## germanium in Fd-3m, substitutional Pd on the Ge site at a perfect screw dislocation, Burgers vector 1/2⟨110⟩, line along ⟨110⟩, core structure: glide set, reconstructed with a double period, one defect per 16.1 Å of line
r2SCAN results
remark: this method missed its lab check in Si
segregation energy to the dislocation with EF at VBM + 0.05 eV, sign chosen so that positive means attraction: 1.36 eV
segregation energy to the dislocation with EF at VBM + 0.15 eV, sign chosen so that positive means attraction: 1.36 eV

## otherwise clean Si0.5Ge0.5(001)-(2×1) strained to the Si lattice constant (−2.0%), reaction NH* → N* + H* (decomposition of an adsorbed fragment; the group's H moves to a surface Ge atom that is two bonds from its site) bridging the two atoms of one dimer (Si and Si), 2.36 nm² cell
rev-vdW-DF2//r2SCAN+rVV10 results
remark: r2SCAN+rVV10 missed its lab check on barriers; one random arrangement of the alloy
activation energy: 1.76 eV
reverse activation energy: 1.54 eV

## gaseous NH2OH, name: hydroxylamine
binary-encounter-Bethe (BEB) theory on G0W0 levels//ωB97X-D3(BJ) results
remark: not checked against measurements
total electron ionization cross section at 12 eV: 0.112 Å²
total electron ionization cross section at 15 eV: 0.532 Å²
total electron ionization cross section at 20 eV: 1.38 Å²
total electron ionization cross section at 30 eV: 2.86 Å²
total electron ionization cross section at 50 eV: 4.31 Å²
total electron ionization cross section at 70 eV: 4.77 Å²

## SiO2 in P41212, α-cristobalite structure, in shear on (001) along [010], other stresses relaxed
r2SCAN results
remark: this method missed its lab check; the functionals may not fail in the same way
ideal-strength-to-shear-modulus ratio: 0.059

## S on N's site with added H near the interface of Al2O3 on GaN(0001), 4.1 Å into the GaN from interface 1, the Ga face, (0001), of GaN against Al2O3
r2SCAN results
remark: one site in one model; a metastable level in HSE06; the same calculation in HSE06 missed its lab check
energy of the +1/0 transition level relative to the valence-band edge of GaN: 1.06 eV

## a-GaZnO (Ga:Zn = 2:1), O atom (bonded to 2 Ga and 1 Zn; 3.49 Å from the defect) at an O vacancy (charge +2; the missing O was bonded to 3 Ga; nearest metals Ga at 2.7 Å, Ga at 2.7 Å, Ga at 3.3 Å, Zn at 3.3 Å and Ga at 3.3 Å)
HSE06 on r2SCAN geometries results
remark: such values missed their lab check; a learned potential made the glass; the sign means little, as η is near 1
C_Q(¹⁷O): -5.23 MHz

## gaseous ZrCl4(NCMe)⁻, doublet, rearranged, anion of: (acetonitrile)tetrachlorozirconium
ωB97X-D3(BJ) results
smallest Zr–Cl separation: 2.401 Å
r(Zr-N): 2.326 Å

## O interstitial in amorphous Ga-Zn-O (Ga:Zn = 1:2), at a site where it rests at charge 0 as a peroxide ion, with O bonded to Ga at 1.86 Å, Zn at 2.09 Å, and O bonded to Zn at 1.91 Å, Zn at 2.12 Å
HISS results
remark: a learned potential made the glass; not checked against measurements, and a related check on crystals missed; one site in one model
trap depth Ec − Et (0/2-): 1.70 eV
trap level Et − Ev (0/2-): 1.96 eV

## wurtzite gallium mononitride, zinc atom occupying a gallium lattice site next to a manganese atom occupying a gallium lattice site, charge 0, spin 3/2, about Cs symmetry, nucleus: Ga with 4 N at 1.91 to 2.00 Å, 3.2 Å from the atom with the most spin, mean of 2 alike
HSE06 results
remark: the isotropic part lacks core polarization
gallium-69 hyperfine parameter along the principal axis of weakest coupling: 23.5 MHz
⁶⁹Ga principal hyperfine coupling constant (second largest in magnitude): 23.9 MHz
⁶⁹Ga principal hyperfine coupling constant (largest in magnitude): 28.2 MHz

## TiAl3 in I4/mmm, Br migration by the interstitial mechanism, at rest Br takes a site of Al and pushes that atom out, at the highest saddle for diffusion within the (001) plane, Br next to 3 Al and 2 Ti, host Al displaced off the lattice sites
r2SCAN results
d_min(Br-Al): 2.20 Å
d_min(Br-Ti): 2.32 Å
off-center displacement of Br from the vacancy at the nearest ideal Al site: 1.24 Å

## F diffusion along the bcc Mo Σ5[001](210) STGB
PBEsol results
remark: the same calculation in r2SCAN missed its lab check
segregation energy from the Mo lattice interior, most stable bulk site as reference (negative = stable segregation): -2.52 eV

## substitutional Si at the Ti site of the Σ5 (310)[001] CSL symmetric tilt boundary in rock-salt TiN, one solute atom per 0.57 nm²
RPBE results
remark: not checked against measurements
ΔE_seg for the lowest-energy segregation site, bulk TiN substitutional reference (negative = attractive): -0.30 eV

## zinc blende gallium monophosphide in F-43m, copper atom occupying a gallium lattice site, charge 0, spin 1, about C3v symmetry, nucleus: Ga with 4 P at 2.34 to 2.37 Å, 3.9 Å from the atom with the most spin, mean of 3 alike
r2SCAN on HSE06 geometries results
remark: sensitive to the k-mesh; rough, as it's sensitive to the k-mesh; the isotropic part lacks core polarization; in a test radical the isotropic part was over 25% off the all-electron value
⁶⁹Ga isotropic hyperfine coupling: -16.8 MHz
Ga-69 dipolar hyperfine constant A_dip (A∥ = A_iso + 2A_dip): -0.59 MHz

## reaction of adsorbed SiH4 with adsorbed Cl to give adsorbed SiH3 and adsorbed HCl on Ru(0001) pre-covered with 5.9 Cl atoms per nm², 1.02 nm² cell
optB88-vdW//rev-vdW-DF2 results
remark: the same calculation in rev-vdW-DF2 missed its lab check on clean surfaces' barriers
reverse barrier height, Eb,rev, from products at infinite separation on the surface: 1.03 eV

## gaseous YH(NMe2)2, name: bis(dimethylamido)hydridoyttrium
ωB97M-V//ωB97X-D3(BJ) results
remark: not checked against measurements
vertical ionization potential: 7.81 eV
adiabatic ionization energy (AIE): 7.23 eV
electron affinity (vertical): 0.07 eV
electron affinity (adiabatic): 0.34 eV
vertical detachment energy of the anion: 0.56 eV

## gaseous B(iPr)Cl2, name: dichloro(isopropyl)borane
binary-encounter-Bethe (BEB) theory on G0W0 levels//ωB97X-D3(BJ) results
remark: not checked against measurements
total electron ionization cross section at 12 eV: 0.123 Å²
total electron ionization cross section at 15 eV: 1.83 Å²
total electron ionization cross section at 20 eV: 5.91 Å²
total electron ionization cross section at 30 eV: 11.7 Å²
total electron ionization cross section at 50 eV: 16.4 Å²
total electron ionization cross section at 70 eV: 17.2 Å²